DFT results

copper (Cu) (Fm-3m), C-F pair (interstitial C and F on Cu's site), 108-site supercell, 3.44 Å apart, sharing no host neighbours, C beside 6 Cu by r2SCAN -> displacement of F off the lattice site 0.44 Å